bare TiN(100), methoxo(methyl)bis(methylcyclopentadienyl)hafnium adsorbed, 1.16 nm² cell; r2SCAN+rVV10; minimum interatomic distance between O of the adsorbed molecule and Ti of the substrate surface: 2.40 angstrom; adsorption-induced elongation of the molecule's longest-stretched Hf-O bond: 6 %; net Bader charge on the adsorbed molecule: -0.16 e
clean (001) surface of C54-TiSi2, dicarbonyl(methylcyclopentadienyl)(nitrosyl)molybdenum adsorbed, 1.57 nm² cell; r2SCAN+rVV10 (remark: the adsorbed molecule has a nearly broken bond; the slab has a lower form); minimum interatomic distance between O of the adsorbed molecule and Ti of the substrate surface: 1.89 angstrom; minimum interatomic distance between N of the adsorbed molecule and Si of the substrate surface: 1.79 angstrom; minimum interatomic distance between Mo of the adsorbed molecule and Si of the substrate surface: 2.52 angstrom; adsorption-induced elongation of the molecule's longest-stretched N-O bond: 26 %; net Bader charge on the adsorbed molecule: -3.94 e